DFT results

We ran LC-ωPBE-D3(BJ)/SMD//B3LYP-D4 on H3O⁺-assisted hydrolytic B–F bond scission in aqueous [B(OH)F2–F]⁻ (3 additional explicit water molecules, 1 M etchant, dissociative pathway) (remark: this method missed its lab check; the change with temperature is unreliable; rough, as its top isn't a saddle) and found that its log10 of the Eyring rate per bond in s⁻¹ (80 °C, 1 mol/L of etchant) is -0.8 and its log10 of the Eyring rate per bond in s⁻¹ (160 °C, 1 mol/L of etchant) is 0.1.

When the gas-phase reaction Hf(N(CH3)2)4 + Si(OH)(NH2)3 → Hf(OSi(NH2)3)(N(CH3)2)3 + HN(CH3)2 (second reactant: a molecular model of a silanol on nitride; surface modeled: silicon nitride) is calculated with PBE0-D3(BJ)//ωB97X-D3(BJ) (remark: not checked against measurements; the new group bends back onto the metal, which a surface may not allow), the reaction enthalpy at 298 K is -90.9 kJ/mol.

We ran r²SCAN+rVV10 on an antiparallel bilayer of WSi2N4 on MoSi2N4 sliding from AbBcBbA BaAcAaB to AbBcBbA CbBaBbC stacking (stacking order: bottom → top, anions: uppercase, in-plane lattices: strained to match) (remark: not checked against measurements) and found that its lattice constant is 2.893 Å, its biaxial strain of the MoSi2N4 layer is 0.07 %, its biaxial strain of the WSi2N4 layer is -0.07 %, its change in the electrostatic potential step (vacuum above minus below) is 0.0 mV, its switchable 2D polarization (half the magnitude of the change in the vertical dipole per area) is 0.000 pC/m and its interlayer binding energy (in AbBcBbA BaAcAaB stacking) is 29.50 meV/Å².

We ran r²SCAN + one-dimensional multiphonon theory with HSE06 coupling on a substitutional antimony impurity at the nitrogen site (SbN) in β-Si3N4 (N site, CN = 3 (Si), d_avg = 1.74 Å, M = 1 μB (q = -1), 0 μB (q = -2), metastable at q = -2) (remark: it has rearranged away from the named sites; one charge is never the lowest (negative U); from an extrapolated curve; other routes probably dominate; such values missed their lab check badly, and real capture can be far faster) and found that its direct multiphonon capture cross-section at 300 K (hole capture at charge -2) is 2.3e-21 cm².

When the reaction Hf(NMe2)4 → C8H23HfN4* + H* (by C-H scission; Hf(NMe2)4 = tetrakis(dimethylamido)hafnium) at a full inhibitor layer of butylphosphonic acid (bound by BuPO3H2 → PC4H10O3* + ½ H2; 5.7 per nm²), less one molecule per cell, on bare (0001) face of ruthenium (cell footprint 1.57 nm², gas pressure set to 10 Pa) is calculated with transition-state theory on optB88-vdW//r²SCAN+rVV10 (remark: not checked against measurements; from a constrained structure, not a true saddle; the final products' energy is unknown; the reference layer relaxed to a lower form; with estimated vibrations), the log10 of the net rate per site in s⁻¹, ignoring competing reactions (150 °C) is -49.6, the log10 of the net rate per site in s⁻¹, ignoring competing reactions (250 °C) is -41.4 and the log10 of the net rate per site in s⁻¹, ignoring competing reactions (350 °C) is -35.8.

When the Cu_In-H complex near the amorphous Al2O3/bixbyite In2O3(001) interface (3.7 Å from interface 1, on the bixbyite In2O3 side) is calculated with HSE06 (remark: one site in one model), the net spin moment (charge state -1) is 0.00 μB.

We ran RPBE-D3//r²SCAN+rVV10 on SiH4 adsorbed on α-cristobalite SiO2(101) with 4.9 OCH3 per nm² (undissociated, 0.61 molecules/nm²) (remark: not checked against measurements) and found that its adsorption energy (negative if bound) is -0.19 eV.

When the dissociation of adsorbed SiHOH into adsorbed SiOH and H on W(110) is calculated with RPBE//rev-vdW-DF2 (remark: not checked against measurements), the reaction energy (each species adsorbed separately) is -0.41 eV.

When Al(CH3)F2 on Mo(321) is calculated with detailed balance with unit sticking on optB88-vdW//rev-vdW-DF2 (remark: the same calculation in rev-vdW-DF2 missed its lab check on binding energies), the log10 of the desorption rate constant in s⁻¹ (200 °C) is -7.6, the log10 of the desorption rate constant in s⁻¹ (300 °C) is -3.3 and the log10 of the desorption rate constant in s⁻¹ (400 °C) is -0.3.

When a Si dangling bond (backed by three Si) near the interface of Si2N2O on Si(001) (1.0 Å into the Si from interface 2, total charge 0, reaction: Si-H + H′2 → Si-H′ + HH′) is calculated with r²SCAN + harmonic transition-state theory (remark: one path at one site in one model; only H's modes are counted; no tunnelling; the same calculation in HSE06 missed its lab check), the kinetic isotope effect on the forward rate, hydrogen over deuterium (at 125 °C) is 1.7, the kinetic isotope effect on the forward rate, hydrogen over deuterium (at 400 °C) is 1.7, the kinetic isotope effect on the reverse rate, hydrogen over deuterium (at 125 °C) is 1.7 and the kinetic isotope effect on the reverse rate, hydrogen over deuterium (at 400 °C) is 1.7.

When the reaction Rh(acac)3* → Rh(CH3C(O)CHC(CH2)O)(acac)2* + H* on Rh(111) precovered with 5.1 O per nm² (1.57 nm² cell, acac: acetylacetonate) is calculated with r²SCAN+rVV10//rev-vdW-DF2 (remark: the same calculation in rev-vdW-DF2 missed its lab check on clean surfaces' barriers; any barrier to entering the layer is left out; the slab's lower magnetic state isn't used), the energy of the transition state relative to the gas-phase reactant is -2.28 eV.

When the gas-phase reaction As(OtBu)3 → As(OH)(OtBu)2 + Me2C=CH2 is calculated with ωB97M-V//PBE0-D3(BJ) (remark: not checked against measurements), the reaction enthalpy at 298 K is 58.0 kJ/mol, the Gibbs energy of reaction at 298 K and 1 bar is -1 kJ/mol, the Gibbs energy of reaction at 500 K and 1 bar is -43 kJ/mol and the Gibbs energy of reaction at 700 K and 1 bar is -85 kJ/mol.

We ran rev-vdW-DF2 on the reaction CHCHCCCH2CHC* + O* → CCHCH2CCCHC* + OH* on Ir(111) (remark: a much lower path may exist) and found that its C-H distance in the transition state (breaking bond) is 1.30 Å, its H-O distance in the transition state (forming bond) is 1.32 Å, its magnitude of the transition state's imaginary frequency (rigid slab) is 1415 cm-1, its net Bader charge on the adsorbate in the transition state is -1.28 e and its zero-point correction to the forward barrier is -0.15 eV.

We ran r2SCAN on an O atom (neighbours Ga at 1.82 Å (which has 4 O), Zn at 1.94 Å (4 O), Zn at 1.96 Å (4 O); 2.59 Å from the defect) at interstitial H (charge 0; as H on metal; nearest metals Zn at 1.7 Å, Zn at 1.8 Å, Ga at 2.6 Å, Ga at 3.3 Å and Zn at 3.3 Å) in low-density a-InGaZnO4 model with ρ = 5.53 g·cm⁻³ (remark: a learned potential made the glass; this form is never the stable one in HSE06) and found that its net s spin on the atom (in its PAW sphere) is 0.003 electrons and its net p spin on the atom (in its PAW sphere) is 0.054 electrons.

When W_3/Si(100)-p(2×2), clean, asymmetric dimers (unreacted with the surface) is calculated with r²SCAN+rVV10 (remark: this method missed its lab check; an atom lies within the surface; may include a change of the surface itself; the flat form isn't level), the energy of the heaped or upright form less the flat-lying form is -0.03 eV.

We ran PBE0-D3(BJ)/SMD//B3LYP-D4 on Si–O bond cleavage in Si(OH)3-OSiH3 (SiO2 cluster model) by OH⁻ and N(CH3)4⁺ in aqueous solution (1 M pre-complexed etchant, +3 explicit H2O, associative route) (remark: this method missed its lab check; the change with temperature is unreliable) and found that its log10 of the Eyring rate per bond in s⁻¹ (80 °C, 1 mol/L of preassociated etchant) is 3.9.

We ran r2SCAN on an O atom (bonded to 3 Ga; 2.82 Å from the defect) (the higher in coupling of 2 such) at an O vacancy (charge 0; the missing O was bonded to 3 Ga; nearest metals Ga at 1.4 Å, Ga at 1.6 Å, Ga at 2.1 Å, Ga at 3.0 Å and Ga at 3.4 Å) in amorphous-phase Ga2O3 (remark: such values missed their lab check; a learned potential made the glass) and found that its quadrupole coupling C_Q of ¹⁷O is 5.85 MHz and its field-gradient asymmetry η is 0.41.

We ran a collision-limit estimate on r²SCAN-D4//PBE0-D3(BJ) on the gas-phase reaction Zr(NHtBu)(NMe2)3 → Zr(NMe2)3 + NHtBu (remark: not checked against measurements) and found that its log10 of an upper bound on the high-pressure rate constant in s⁻¹ (200 °C) is -21.3, its log10 of an upper bound on the high-pressure rate constant in s⁻¹ (300 °C) is -14.1 and its log10 of an upper bound on the high-pressure rate constant in s⁻¹ (400 °C) is -9.0.

We ran r²SCAN+rVV10 on the reaction SiH3(nBu) → C4H11Si* + H* (by C-H scission; SiH3(nBu) = butylsilane) on bare (111) face of copper (0.88 nm² periodic slab model) and found that its Bader charge of the reacting Cu atom at the transition state is 0.16 e, its Bader charge of the reacting C atom at the transition state is -0.90 e and its Bader charge of the reacting H atom at the transition state is -0.14 e.

When Os lattice-matched in-plane to an Hf(0001) substrate is calculated with r²SCAN+rVV10, the biaxial misfit strain (positive if stretched) (against its own hcp (0001)) is 16.7 %.

We ran LC-ωPBE-D3(BJ)/SMD//B3LYP-D4 on the aqueous cleavage of the Si-O bond of Si(OH)2-O in the ring Si(OH)2O(SiH2O)4 (a cluster model of SiO2) by acid hydrolysis with H3O⁺ (3 additional explicit water molecules, 1 M etchant, associative mechanism) (remark: this method missed its lab check; probably too high, as the hydronium must stay beside the bond) and found that its Gibbs energy of the product complex relative to the separated reactants (25 °C) is 53.8 kJ/mol.

When the aqueous cleavage of the Si-O bond of Si(OH)3-OHf(OH)3 (a cluster model of a silicate of Hf) by HF with H3O⁺ (3 further explicit waters, etchant at 1 mol/L, its parts already together, associative path) is calculated with ωB97M-V/C-PCM//B3LYP-D4 (remark: this method missed its lab check; includes the metal's uptake of water; the metal may hold too few waters; forms with a further bridge, which can be much lower, were left out), the Gibbs energy of the reactant complex relative to the separated reactants (25 °C) is -104.8 kJ/mol, the Gibbs energy of the first intermediate relative to the separated reactants (adduct, 25 °C) is -82.4 kJ/mol, the Gibbs energy of the second transition state relative to the separated reactants (2 H transfers, 25 °C) is -51.3 kJ/mol, the Gibbs energy of the second intermediate relative to the separated reactants (adduct, 25 °C) is -98.8 kJ/mol, the Gibbs energy of the third transition state relative to the separated reactants (Si-O breaks, 25 °C) is -70.2 kJ/mol and the Gibbs energy of the product complex relative to the separated reactants (25 °C) is -99.8 kJ/mol.

When nitrogen in an interstitial position (N_{i}) in monoclinic HfO2 (P21/c) (spin-polarized, total moment 0 μB at charge state -1 and 1 μB at charge state -2) is calculated with HISS (remark: a lower electronic state was found; one charge is never the lowest (negative U); such values missed their lab check), the relaxation energy (charge -1, from the geometry of charge -2) is 3.36 eV.

When the gas-phase dissociation CoMe(CO)4 → CoMe(CO)3 + CO is calculated with PBE0-D3(BJ)//ωB97X-D3(BJ) (remark: not checked against measurements; a ground state's spin is unsure), the bond dissociation energy at 0 K is 1.25 eV.

When a Ga atom (neighbours O at 1.79, 1.81 and 1.86 Å; nearest metal Ga at 2.78 Å; 1.91 Å from the defect) at an O vacancy (charge +1; the missing O was bonded to 2 Ga and 1 Zn; nearest metals Ga at 1.9 Å, Zn at 1.9 Å, Ga at 1.9 Å, Ga at 3.1 Å and Ga at 3.3 Å) in a-InGaZnO (In:Ga:Zn = 1:2:1) is calculated with r2SCAN (remark: a learned potential made the glass; the structure isn't a minimum in HSE06; this form is never the stable one in HSE06), the net s spin on the atom (in its PAW sphere) is 0.027 electrons, the net p spin on the atom (in its PAW sphere) is 0.047 electrons and the net d spin on the atom (in its PAW sphere) is 0.008 electrons.

We ran RPBE on Co lattice-matched in-plane to an Fe(110) substrate (remark: the same calculation in r2SCAN+rVV10 missed its lab check on wetting) and found that its energy per atom to add monolayer 1 from the unstrained bulk metal (negative if it wets) is -0.13 eV, its change in surface energy from the first monolayer, against the bulk metal is -0.37 J/m², its binding energy per atom of the first monolayer against free atoms (positive if bound) is 4.48 eV and its energy per atom to bury the first monolayer under the substrate's top layer is 0.03 eV.

We ran RPBE//r²SCAN+rVV10 on the reaction N-H* + SiH2Cl2 → N-SiH2Cl* + HCl (first ligand exchange) on AlN(10-10) with full NH2 coverage of the surface Al sites and full H coverage of the surface N sites (one per site) (0.93 nm² simulation cell) (remark: not checked against measurements) and found that its adsorption energy before reaction (negative if bound) is 0.29 eV, its reaction energy (from the separated reactants to the separated products) is 0.59 eV, its reaction energy (from the separated reactants to the separated products, at the best site found) is 0.50 eV, its reaction energy (from the separated reactants to the adsorbed products, before desorption) is 0.39 eV and its desorption energy of the gaseous product is 0.20 eV.

We ran ωB97M-V/SMD//B3LYP-D4 with no outer waters on [Ag(H2O)5]⁺(aq) + C3H4N2(aq) ⇌ [Ag(C3H4N2)(H2O)3]⁺(aq) + 2 H2O (ligand, in any protonation state: pyrazole) (remark: this method missed its lab check; the method's mean absolute error on like measurements is 8.1 log units; a structure keeps a stray imaginary mode) and found that its log10 of the binding constant at 25 °C is 3.1 and its standard Gibbs energy of reaction at 25 °C is -17.5 kJ/mol.

We ran G0W0@r²SCAN + r²SCAN relaxation energies on a substitutional phosphorus impurity at the zirconium site (PZr) in zircon-type ZrSiO4 (remark: a charge may not be stable; an unsure finite-size correction; the carriers may be the host's own; the host's gap may be too narrow; not converged with the cell's size; not checked against measurements) and found that its transition level above valence band (-2/-3) is 6.54 eV.

We ran scalar-relativistic ωB97M-V on an isolated pair of neutral Be atoms (lowest electronic state found, relative to the separate atoms) (remark: not checked against measurements) and found that its interaction energy (0.05 Å apart) is 3515.1 eV, its interaction energy (0.07 Å apart) is 2279.9 eV, its interaction energy (0.1 Å apart) is 1402.4 eV, its interaction energy (0.125 Å apart) is 1019.1 eV, its interaction energy (0.15 Å apart) is 776.7 eV and its interaction energy (0.2 Å apart) is 490.9 eV.

We ran ωB97M-V//ωB97X-D3(BJ) on the gas-phase dissociation (CH2SiCl2)2⁺ → C2H4Cl3Si2⁺ (SMILES Cl[Si]1C[Si](Cl)(Cl)C1) (rearranged) + Cl (parent molecule: 1,1,3,3-tetrachloro-1,3-disilacyclobutane) (remark: not checked against measurements) and found that its dissociation energy at 0 K is 2.16 eV.

We ran rev-vdW-DF2//r²SCAN+rVV10 on initially bare α-MoO3(010), after replacing 1.5 O per nm² by 2 F each (1.29 nm² cell) (remark: the slab may be too thin) and found that its shift of the vacuum level from the unmodified surface (against the potential deep in the slab) is -0.08 eV.